Relaxed structures from a DFT study of an N vacancy near the interface of SiO2 on the polar faces of GaN

They can include metastable forms and reference structures, such as a clean host or a free molecule. Learned potentials proposed many of the starting structures, and made any amorphous part.

A periodic cell (Ga79H6N74O73Si33, charge +1), relaxed in r2SCAN:
265
Lattice="11.4786 0 0 -0.4415 11.4701 0 0.483 -0.349 25.1699" pbc="T T T"
O 5.531 8.923 0.163
N 2.299 8.886 0.433
N 8.407 7.253 0.5
N 9.351 4.216 0.677
N 6.264 4.746 0.744
N 3.115 5.691 0.697
N 0.088 6.511 0.68
N 4.535 11.281 0.666
N 1.838 0.489 0.834
N 0.951 3.475 0.835
N 10.684 9.589 0.8
N 7.738 10.442 0.805
N 10.286 1.223 0.883
N 7.198 1.906 0.895
N 4.063 2.762 0.977
Ga 10.239 7.759 1.249
Ga 3.982 9.512 1.205
Ga 11.089 4.769 1.342
Ga 7.971 5.437 1.261
Ga 4.974 6.078 1.333
Ga 1.856 7.067 1.262
Ga 7.263 8.663 1.297
Ga 0.991 10.116 1.316
Ga 6.767 0.14 1.446
Ga 3.615 0.976 1.413
Ga 8.961 2.469 1.436
Ga 2.689 4 1.447
Ga 0.516 1.729 1.507
Ga 9.458 10.938 1.487
Ga 5.854 3.122 1.554
N 8.023 5.504 3.241
N 1.868 7.056 3.235
N 10.219 7.79 3.226
N 7.144 8.555 3.217
N 4.076 9.328 3.157
N 11.115 4.739 3.301
N 4.952 6.232 3.276
N 0.993 10.083 3.268
N 6.728 0.128 3.364
N 3.635 0.9 3.356
N 0.547 1.686 3.419
N 8.923 2.451 3.383
N 2.724 3.977 3.373
N 9.389 10.856 3.403
N 5.833 3.175 3.454
Ga 3.181 5.77 3.941
Ga 0.088 6.532 3.902
Ga 8.473 7.266 3.914
Ga 5.379 8.03 3.88
Ga 2.319 8.821 3.913
Ga 10.714 9.55 3.947
Ga 1.866 0.385 3.987
Ga 10.255 1.182 4.035
Ga 7.172 1.913 4.036
Ga 4.044 2.693 4.03
Ga 0.958 3.485 4.005
Ga 9.348 4.255 3.962
Ga 6.285 4.99 3.977
Ga 7.614 10.322 3.982
Ga 4.514 11.09 3.97
N 1.865 0.382 5.926
N 0.967 3.465 5.929
N 9.345 4.249 5.906
N 6.278 5.001 5.918
N 3.202 5.764 5.882
N 0.1 6.527 5.865
N 8.475 7.283 5.872
N 5.399 8.049 5.852
N 2.33 8.833 5.868
N 10.724 9.56 5.891
N 7.612 10.32 5.92
N 4.52 11.089 5.917
N 10.259 1.165 5.97
N 7.152 1.915 5.956
N 4.048 2.695 5.965
Ga 8.917 2.457 6.549
Ga 11.121 4.736 6.535
Ga 1.883 7.042 6.497
Ga 10.242 7.793 6.531
Ga 6.731 0.127 6.577
Ga 3.624 0.892 6.568
Ga 0.567 1.676 6.579
Ga 5.832 3.218 6.567
Ga 2.72 3.999 6.565
Ga 8.027 5.513 6.586
Ga 4.957 6.272 6.564
Ga 7.157 8.543 6.563
Ga 4.09 9.306 6.566
Ga 0.993 10.078 6.579
Ga 9.393 10.819 6.553
N 1.91 7.044 8.421
N 6.744 0.132 8.525
N 3.624 0.895 8.511
N 0.587 1.664 8.527
N 8.902 2.451 8.468
N 5.824 3.224 8.505
N 2.697 4.007 8.5
N 11.12 4.712 8.472
N 8.013 5.506 8.544
N 4.969 6.27 8.524
N 10.241 7.795 8.479
N 7.175 8.551 8.521
N 4.109 9.309 8.533
N 0.998 10.085 8.549
N 9.415 10.806 8.494
Ga 10.248 1.169 9.024
Ga 0.141 6.519 8.996
Ga 7.145 1.944 9.139
Ga 4.029 2.724 9.072
Ga 9.352 4.219 9.133
Ga 2.318 8.79 9.145
Ga 4.526 11.123 9.134
Ga 1.888 0.391 9.238
Ga 0.955 3.456 9.195
Ga 6.246 4.981 9.238
Ga 3.194 5.771 9.178
Ga 8.492 7.279 9.195
Ga 5.44 8.023 9.206
Ga 10.729 9.536 9.211
Ga 7.655 10.333 9.169
N 10.216 1.179 10.896
N 0.212 6.519 10.857
N 3.972 2.754 10.953
N 7.111 1.951 11.083
N 9.341 4.202 11.068
N 3.212 5.762 11.099
N 2.36 8.794 11.09
N 7.726 10.36 11.111
N 4.521 11.143 11.115
N 0.885 3.425 11.213
N 6.204 4.949 11.244
N 8.495 7.264 11.167
N 5.472 8.047 11.221
N 10.778 9.481 11.249
N 1.915 0.402 11.286
Ga 4.113 9.333 11.494
Ga 11.092 4.84 11.601
Ga 6.788 0.154 11.704
Ga 3.734 1.043 11.75
Ga 0.417 1.566 11.719
Ga 8.908 2.413 11.671
Ga 5.706 3.114 11.732
Ga 10.336 7.588 11.671
Ga 9.524 10.902 11.681
Ga 2.703 3.995 11.797
Ga 8.002 5.446 11.769
Ga 1.878 6.995 11.786
Ga 7.261 8.611 11.884
Ga 1.083 10.03 11.925
Ga 4.905 6.26 11.95
O 10.619 6.047 13.043
O 10.971 0.335 13.18
O 4.877 2.038 13.211
H 2.719 3.93 13.321
H 1.66 6.931 13.294
O 6.658 -0.165 13.446
O 8.937 1.987 13.433
O 8.172 5.311 13.559
O 7.42 8.931 13.674
O 1.474 9.777 13.668
O 4.835 6.356 13.774
Si 9.599 5.579 14.236
Si 9.833 0.93 14.253
Si 7.094 10.351 14.398
O 8.522 11.111 14.739
Si 4.968 2.422 14.817
O 6.072 3.632 14.867
O 10.14 4.243 14.939
O 3.207 8.084 14.855
Si 2.41 9.489 14.934
O 3.562 10.646 14.953
Si 3.961 6.672 15.096
O 3.525 2.919 15.348
O 2.835 5.497 15.292
O 9.641 6.826 15.268
O 10.592 1.681 15.465
O 5.444 1.195 15.748
O 0.991 3.512 15.65
O 6.128 10.232 15.707
Si 10.905 3.212 15.917
Si 2.498 4.04 15.91
O 7.392 5.841 16.033
Si 4.762 11.071 15.965
Si 6.793 4.313 16.154
O 1.58 9.52 16.311
Si 8.542 6.947 16.433
O 4.809 6.792 16.514
O 8.219 8.528 16.648
O 7.919 3.292 16.695
O 10.549 9.857 16.868
O 5.638 4.448 17.292
O 10.37 3.369 17.457
O 2.6 4.16 17.496
Si 0.542 9.569 17.519
Si 9.06 9.646 17.482
O 4.271 10.765 17.478
O 8.156 10.977 17.671
Si 5.295 5.947 17.834
O 9.143 6.479 17.863
Si 8.841 3.212 18.033
O 0.57 8.16 18.341
O 0.978 10.767 18.542
O 6.624 6.441 18.674
O 8.603 1.828 18.816
Si 2.773 4.887 18.906
O 4.084 5.844 18.897
Si 4.92 -0.199 18.995
Si 8.051 0.323 18.976
Si 8.156 5.976 19.05
O 9.399 9.188 19.01
O 6.458 0.267 19.14
O 8.373 4.368 19.081
O 4.014 1.131 19.229
O 1.496 5.809 19.267
Si 1.03 7.308 19.642
O 2.959 3.652 19.914
O 4.092 10.042 20.016
Si 1.247 -0.152 20.06
O 1.664 1.405 20.239
Si 3.144 2.09 20.209
O 2.294 8.063 20.321
O 8.2 11.099 20.329
Si 9.467 10.104 20.352
O 8.621 6.619 20.454
O 10.756 11.065 20.494
O 11.261 7.142 20.689
Si 2.939 9.397 20.97
O 1.768 10.509 21.083
Si 9.783 7.372 21.291
O 9.487 8.955 21.477
O 3.984 2.166 21.594
O 5.231 -0.057 22.424
O 3.36 8.964 22.515
Si 4.754 1.456 22.775
O 9.657 6.777 22.832
O 2.327 5.12 23.449
O 4.93 4.492 23.546
O 11.046 4.6 23.524
O 1.152 7.681 23.491
O 6.006 2.153 23.558
O 9.725 2.24 23.608
O 8.326 4.406 23.587
O 1.076 1.198 23.693
O 6.966 6.594 23.703
O 7.259 11.126 23.68
Si 2.318 8.729 23.77
O 8.243 8.666 23.768
O 9.864 10.693 23.766
O 3.623 1.117 23.938
Ga 0.747 5.924 23.881
O 4.323 6.965 23.882
Si 8.515 7.095 23.923
O 1.659 10.223 23.851
Si 9.761 3.787 24.019
Ga 6.598 3.917 23.979
Ga 5.524 10.988 23.987
Ga 10.821 0.922 24.083
Si 3.746 5.4 24.078
Si 2.265 0.305 24.243
Si 8.422 10.181 24.2
Si 5.748 7.087 24.657
H 7.664 1.558 25.041
H 1.452 3.063 24.982
H 11.123 9.354 24.952
H 4.605 2.42 25.132

A periodic cell (Ga79H6N74O73Si33, charge +3), relaxed in r2SCAN:
265
Lattice="11.4786 0 0 -0.4415 11.4701 0 0.483 -0.349 25.1699" pbc="T T T"
N 2.331 8.827 0.347
N 8.508 7.127 0.464
N 3.252 5.793 0.624
O 5.611 8.03 0.588
N 4.572 11.147 0.598
N 9.423 4.174 0.714
N 6.29 4.897 0.672
N 0.141 6.49 0.681
N 1.896 0.502 0.796
N 10.315 1.193 0.84
N 1.033 3.492 0.81
N 10.72 9.577 0.781
N 7.736 10.363 0.826
N 7.215 1.93 0.863
N 4.138 2.749 0.947
Ga 4.006 9.422 1.187
Ga 1.861 7.112 1.269
Ga 10.312 7.747 1.272
Ga 1.034 10.124 1.288
Ga 6.757 0.126 1.398
Ga 3.7 0.917 1.393
Ga 11.164 4.758 1.388
Ga 8.066 5.405 1.361
Ga 5.037 6.152 1.351
Ga 7.429 8.551 1.384
Ga 0.554 1.715 1.485
Ga 8.994 2.412 1.456
Ga 5.909 3.181 1.506
Ga 2.768 3.969 1.457
Ga 9.481 10.911 1.482
N 4.118 9.307 3.141
N 5.008 6.272 3.239
N 1.916 7.054 3.21
N 10.268 7.779 3.227
N 1.044 10.08 3.232
N 6.766 0.126 3.327
N 3.688 0.901 3.326
N 2.785 3.997 3.347
N 11.166 4.733 3.312
N 8.076 5.49 3.276
N 7.233 8.529 3.266
N 0.592 1.689 3.388
N 8.968 2.437 3.377
N 5.887 3.207 3.401
N 9.438 10.853 3.387
Ga 0.138 6.527 3.931
Ga 5.439 8.06 3.915
Ga 2.363 8.826 3.924
Ga 1.916 0.386 3.978
Ga 10.306 1.172 4.046
Ga 7.205 1.909 4.025
Ga 4.107 2.691 4.019
Ga 1.012 3.477 4.015
Ga 9.404 4.227 3.998
Ga 6.328 4.996 4.006
Ga 3.229 5.788 3.954
Ga 8.543 7.256 3.983
Ga 10.763 9.552 3.954
Ga 7.661 10.335 3.991
Ga 4.56 11.086 3.964
N 1.903 0.383 5.906
N 7.184 1.919 5.937
N 4.091 2.698 5.94
N 1.012 3.464 5.922
N 9.386 4.243 5.918
N 6.313 5.008 5.92
N 3.247 5.77 5.872
N 0.143 6.524 5.869
N 8.523 7.275 5.906
N 5.442 8.051 5.858
N 2.366 8.832 5.861
N 10.764 9.558 5.885
N 7.651 10.324 5.916
N 4.557 11.087 5.899
N 10.3 1.164 5.966
Ga 1.922 7.044 6.519
Ga 6.766 0.129 6.584
Ga 3.661 0.892 6.568
Ga 0.608 1.674 6.594
Ga 8.951 2.449 6.566
Ga 5.869 3.218 6.582
Ga 2.763 3.999 6.575
Ga 11.164 4.731 6.561
Ga 8.067 5.505 6.622
Ga 4.997 6.279 6.591
Ga 10.291 7.795 6.563
Ga 7.201 8.549 6.588
Ga 4.126 9.311 6.579
Ga 1.03 10.083 6.592
Ga 9.432 10.819 6.569
N 1.938 7.044 8.43
N 6.772 0.134 8.52
N 3.651 0.898 8.499
N 0.618 1.666 8.53
N 8.93 2.449 8.474
N 5.853 3.227 8.506
N 2.727 4.01 8.497
N 11.15 4.712 8.484
N 4.999 6.273 8.532
N 10.275 7.794 8.493
N 7.205 8.552 8.531
N 4.138 9.31 8.529
N 1.028 10.088 8.55
N 9.446 10.806 8.497
N 8.04 5.502 8.562
Ga 10.279 1.169 9.043
Ga 0.17 6.518 9.03
Ga 4.057 2.724 9.081
Ga 4.552 11.126 9.14
Ga 7.171 1.942 9.153
Ga 0.984 3.457 9.219
Ga 9.382 4.215 9.162
Ga 3.224 5.771 9.197
Ga 8.522 7.28 9.218
Ga 5.467 8.027 9.229
Ga 2.349 8.792 9.16
Ga 10.758 9.538 9.233
Ga 7.684 10.337 9.187
Ga 1.918 0.393 9.254
Ga 6.268 4.983 9.268
N 10.238 1.181 10.909
N 0.229 6.517 10.888
N 3.989 2.755 10.953
N 7.126 1.951 11.088
N 9.359 4.203 11.091
N 3.231 5.764 11.107
N 2.385 8.796 11.096
N 7.745 10.362 11.122
N 4.538 11.149 11.104
N 0.902 3.428 11.228
N 8.515 7.264 11.177
N 5.488 8.049 11.231
N 1.933 0.402 11.294
N 6.213 4.955 11.266
N 10.793 9.482 11.251
Ga 4.137 9.344 11.513
Ga 11.107 4.844 11.644
Ga 6.803 0.154 11.717
Ga 0.434 1.565 11.738
Ga 8.922 2.409 11.689
Ga 5.721 3.114 11.743
Ga 10.351 7.588 11.704
Ga 9.54 10.902 11.704
Ga 3.757 1.045 11.764
Ga 2.725 3.998 11.806
Ga 8.015 5.45 11.791
Ga 1.902 6.997 11.807
Ga 7.277 8.609 11.898
Ga 1.097 10.026 11.926
Ga 4.91 6.27 11.99
O 10.61 6.056 13.082
O 10.947 0.318 13.204
O 4.889 2.014 13.202
H 2.761 3.939 13.326
H 1.692 6.923 13.313
O 8.899 1.952 13.439
O 6.17 11.24 13.438
O 8.154 5.333 13.581
O 7.423 8.901 13.688
O 1.446 9.725 13.661
O 4.763 6.432 13.806
Si 9.795 0.905 14.273
Si 9.579 5.58 14.272
Si 7.06 10.314 14.409
Si 4.941 2.389 14.814
O 8.473 11.094 14.759
O 6.018 3.622 14.889
O 3.533 10.606 14.942
O 10.1 4.224 14.953
O 3.074 8.046 15.018
Si 2.344 9.486 14.963
Si 3.889 6.656 15.153
O 3.471 2.848 15.302
O 2.805 5.436 15.304
O 9.603 6.799 15.338
O 10.537 1.658 15.491
O 5.422 1.162 15.738
O 0.942 3.476 15.654
O 6.082 10.19 15.709
Si 10.857 3.188 15.934
Si 2.463 3.971 15.893
Si 4.723 11.041 15.959
O 7.334 5.813 16.078
Si 6.736 4.285 16.189
O 1.462 9.667 16.297
Si 8.476 6.921 16.478
O 4.739 6.737 16.577
O 7.867 3.264 16.72
O 8.124 8.497 16.683
O 10.397 9.916 16.85
O 5.587 4.393 17.335
O 10.32 3.345 17.478
O 2.606 4.039 17.482
Si 0.394 9.617 17.472
Si 8.934 9.648 17.497
O 4.214 10.765 17.477
O 7.988 10.944 17.711
Si 5.206 5.876 17.891
O 9.051 6.479 17.932
Si 8.792 3.18 18.054
O 0.407 8.149 18.194
O 0.795 10.763 18.572
O 8.542 1.799 18.846
O 6.526 6.369 18.765
Si 2.64 4.823 18.866
O 3.978 5.743 18.941
Si 4.808 -0.183 18.992
Si 7.922 0.321 19.006
O 9.321 9.205 19.03
O 8.327 4.328 19.122
O 1.333 5.762 19.091
Si 8.071 5.929 19.097
O 6.329 0.314 19.196
O 3.874 1.131 19.224
Si 0.906 7.275 19.453
O 2.684 3.618 19.933
O 2.237 7.983 20.046
O 3.962 10.054 20.017
Si 1.108 -0.215 20.108
Si 3.022 2.079 20.225
O 1.599 1.302 20.399
Si 9.336 10.11 20.375
O 8.053 11.08 20.367
O 8.555 6.551 20.531
O 11.194 7.198 20.598
O 10.613 11.076 20.582
Si 2.792 9.271 20.826
O 1.575 10.306 21.06
Si 9.734 7.395 21.245
O 9.33 8.942 21.503
O 3.955 2.276 21.556
O 3.148 8.676 22.343
O 5.275 0.127 22.397
Si 4.774 1.609 22.733
O 9.767 6.837 22.839
O 5.002 5.04 23.336
O 2.32 5.414 23.372
O 5.936 2.53 23.454
O 9.726 2.268 23.606
O 11.17 4.583 23.562
O 7.034 6.488 23.588
O 0.928 7.845 23.574
O 5.295 8.839 23.596
O 1.056 1.186 23.693
O 8.545 4.669 23.712
Si 2.241 8.757 23.681
O 9.789 10.622 23.749
O 7.635 -0.264 23.814
O 1.872 10.32 23.769
Ga 5.442 10.694 23.797
O 3.631 1.295 23.912
Ga 6.549 4.194 23.927
Ga 0.66 6.076 23.89
Si 8.668 6.382 23.901
O 7.917 8.649 23.857
Ga 10.797 0.858 24.039
Si 9.93 3.757 24.107
Si 3.676 5.293 24.089
Si 6.47 7.936 24.071
Si 2.328 0.388 24.214
Si 8.337 10.193 24.227
H 11.139 9.294 24.931
H 7.685 1.547 25.008
H 1.488 3.065 24.959
H 4.661 2.368 25.102

A periodic cell (Ga79H6N74O73Si33, charge +2, net moment 1 μB), relaxed in r2SCAN:
265
Lattice="11.4786 0 0 -0.4415 11.4701 0 0.483 -0.349 25.1699" pbc="T T T"
N 2.318 8.824 0.428
N 8.37 7.246 0.465
N 9.351 4.182 0.635
N 3.246 5.738 0.646
N 0.092 6.469 0.646
N 4.556 11.073 0.593
N 6.21 4.875 0.68
N 1.843 0.425 0.817
N 0.983 3.454 0.805
N 10.677 9.545 0.791
N 7.664 10.346 0.816
N 10.277 1.164 0.863
N 7.16 1.917 0.865
N 4.072 2.692 0.937
O 5.415 8.023 0.898
Ga 7.996 5.434 1.237
Ga 10.222 7.723 1.232
Ga 4.043 9.302 1.249
Ga 11.094 4.728 1.335
Ga 1.835 7.058 1.263
Ga 0.994 10.06 1.321
Ga 6.739 0.112 1.423
Ga 3.64 0.869 1.381
Ga 8.957 2.428 1.415
Ga 2.729 3.975 1.416
Ga 4.997 6.212 1.367
Ga 7.185 8.559 1.382
Ga 0.523 1.686 1.479
Ga 5.84 3.176 1.522
Ga 9.418 10.872 1.476
N 8.029 5.491 3.209
N 1.876 7.032 3.215
N 10.225 7.76 3.206
N 4.064 9.314 3.216
N 6.719 0.115 3.342
N 3.647 0.878 3.321
N 2.742 3.974 3.33
N 11.12 4.716 3.279
N 4.964 6.244 3.287
N 7.175 8.537 3.3
N 0.992 10.054 3.264
N 0.555 1.668 3.388
N 8.925 2.431 3.353
N 5.841 3.187 3.413
N 9.387 10.836 3.389
Ga 9.35 4.233 3.949
Ga 3.194 5.759 3.948
Ga 0.092 6.51 3.899
Ga 8.489 7.248 3.942
Ga 5.391 8.041 3.932
Ga 2.318 8.806 3.937
Ga 10.709 9.529 3.944
Ga 1.873 0.364 3.973
Ga 10.261 1.162 4.019
Ga 7.169 1.902 4.014
Ga 4.055 2.676 4.005
Ga 0.971 3.466 3.985
Ga 6.294 4.992 3.983
Ga 7.616 10.315 3.998
Ga 4.513 11.072 3.983
N 1.87 0.372 5.909
N 7.151 1.91 5.933
N 4.053 2.686 5.937
N 0.976 3.455 5.905
N 9.348 4.238 5.888
N 6.284 4.996 5.913
N 3.208 5.754 5.877
N 0.106 6.515 5.855
N 8.486 7.266 5.888
N 5.402 8.042 5.886
N 2.327 8.819 5.88
N 10.723 9.549 5.884
N 7.613 10.321 5.929
N 4.522 11.084 5.923
N 10.262 1.157 5.952
Ga 8.919 2.447 6.541
Ga 11.126 4.723 6.529
Ga 1.886 7.029 6.508
Ga 10.251 7.783 6.541
Ga 6.732 0.126 6.585
Ga 3.626 0.887 6.568
Ga 0.571 1.667 6.57
Ga 5.835 3.211 6.563
Ga 2.725 3.987 6.561
Ga 8.035 5.5 6.597
Ga 4.963 6.264 6.58
Ga 7.167 8.538 6.577
Ga 4.09 9.302 6.583
Ga 0.991 10.071 6.582
Ga 9.396 10.814 6.557
N 1.914 7.038 8.425
N 6.745 0.133 8.528
N 3.624 0.895 8.507
N 0.588 1.662 8.515
N 8.903 2.449 8.459
N 5.825 3.222 8.498
N 2.7 4.003 8.492
N 11.123 4.708 8.463
N 8.016 5.502 8.549
N 4.972 6.266 8.532
N 10.246 7.792 8.484
N 7.18 8.55 8.53
N 4.109 9.309 8.544
N 0.998 10.084 8.547
N 9.419 10.804 8.494
Ga 10.25 1.168 9.024
Ga 0.143 6.513 9.002
Ga 7.147 1.944 9.143
Ga 4.032 2.722 9.076
Ga 9.356 4.216 9.138
Ga 4.526 11.125 9.142
Ga 1.887 0.391 9.239
Ga 0.957 3.453 9.195
Ga 6.249 4.977 9.247
Ga 3.197 5.765 9.187
Ga 8.495 7.278 9.205
Ga 5.444 8.022 9.215
Ga 2.317 8.788 9.152
Ga 10.731 9.536 9.219
Ga 7.657 10.334 9.177
N 10.216 1.183 10.895
N 0.214 6.52 10.861
N 3.974 2.757 10.956
N 7.111 1.957 11.085
N 9.342 4.208 11.073
N 3.213 5.763 11.107
N 2.358 8.799 11.096
N 7.726 10.366 11.118
N 4.521 11.149 11.123
N 0.885 3.428 11.21
N 8.496 7.27 11.174
N 5.474 8.053 11.226
N 1.913 0.406 11.282
N 6.207 4.953 11.251
N 10.779 9.486 11.254
Ga 4.113 9.337 11.5
Ga 11.093 4.844 11.608
Ga 6.789 0.161 11.71
Ga 3.731 1.048 11.749
Ga 0.415 1.57 11.722
Ga 8.908 2.417 11.674
Ga 5.706 3.121 11.742
Ga 10.338 7.592 11.677
Ga 9.525 10.909 11.687
Ga 2.702 3.996 11.803
Ga 8.003 5.453 11.781
Ga 1.88 6.998 11.793
Ga 7.261 8.618 11.898
Ga 1.084 10.037 11.93
Ga 4.908 6.267 11.957
O 10.619 6.064 13.048
O 10.97 0.351 13.185
O 4.876 2.083 13.229
H 2.706 3.926 13.328
H 1.663 6.947 13.301
O 8.941 2.007 13.438
O 6.658 -0.136 13.456
O 8.17 5.346 13.574
O 7.409 8.956 13.688
O 1.479 9.808 13.677
O 4.845 6.386 13.78
Si 9.602 5.604 14.244
Si 9.835 0.95 14.26
Si 7.089 10.378 14.41
Si 4.971 2.472 14.831
O 8.522 11.133 14.752
O 6.074 3.683 14.885
O 10.142 4.264 14.94
O 3.227 8.13 14.856
Si 2.417 9.528 14.942
O 3.557 10.697 14.971
Si 3.968 6.712 15.097
O 2.833 5.544 15.286
O 9.653 6.846 15.285
O 3.538 2.973 15.39
O 10.597 1.705 15.471
O 0.998 3.541 15.653
O 6.122 10.273 15.724
O 5.454 1.244 15.757
Si 10.912 3.238 15.916
Si 2.494 4.095 15.916
Si 4.762 11.123 15.973
O 7.394 5.888 16.066
Si 6.795 4.357 16.172
O 1.591 9.547 16.326
Si 8.554 6.989 16.446
O 4.809 6.828 16.525
O 7.923 3.338 16.709
O 8.23 8.571 16.654
O 10.56 9.896 16.892
O 5.644 4.49 17.32
O 10.383 3.409 17.459
O 2.561 4.266 17.506
Si 0.554 9.606 17.531
Si 9.065 9.688 17.493
O 4.261 10.843 17.493
O 8.164 11.021 17.683
Si 5.303 5.993 17.845
O 9.149 6.541 17.89
Si 8.857 3.259 18.037
O 0.588 8.207 18.375
O 0.987 10.798 18.566
O 6.626 6.481 18.712
O 8.621 1.879 18.827
Si 2.771 4.965 18.918
O 4.096 5.906 18.922
Si 4.928 -0.128 19.005
Si 8.059 0.38 18.977
O 9.394 9.229 19.027
O 6.465 0.336 19.143
O 8.391 4.413 19.093
Si 8.165 6.018 19.065
O 4.021 1.192 19.298
O 1.518 5.888 19.356
Si 1.029 7.386 19.695
O 2.972 3.72 19.916
O 4.109 10.099 20.021
Si 1.236 -0.091 20.065
O 1.6 1.485 20.179
Si 3.085 2.152 20.207
O 8.202 11.162 20.339
O 2.268 8.166 20.408
Si 9.45 10.147 20.364
O 8.61 6.641 20.498
O 10.768 11.067 20.541
O 11.243 7.227 20.728
Si 2.949 9.511 20.991
O 1.812 10.655 21.115
Si 9.76 7.434 21.318
O 9.408 9.005 21.502
O 3.802 2.221 21.67
O 5.374 0.09 22.297
O 3.427 9.114 22.55
Si 4.687 1.48 22.738
Si 5.565 6.477 22.79
O 9.652 6.89 22.889
O 5.089 4.867 23.228
O 11.037 4.575 23.45
O 1.337 7.527 23.398
O 8.352 4.29 23.515
O 2.348 4.917 23.528
O 7.001 6.435 23.516
O 9.782 2.171 23.579
O 5.79 2.35 23.573
O 1.077 1.095 23.673
O 4.248 6.985 23.668
O 7.638 -0.299 23.75
Si 2.375 8.673 23.772
O 7.914 8.654 23.756
O 9.778 10.584 23.793
O 3.66 0.895 23.907
Ga 0.759 5.848 23.863
Si 8.438 7.138 23.918
O 1.564 10.094 23.872
Ga 5.436 10.935 23.892
Si 9.795 3.718 23.979
Ga 6.652 3.934 23.974
Ga 10.816 0.809 24.067
Si 3.712 5.451 24.08
Si 2.244 0.181 24.23
Si 8.311 10.138 24.221
H 11.12 9.322 24.945
H 7.653 1.526 25.013
H 1.475 3.044 24.952
H 4.65 2.342 25.093
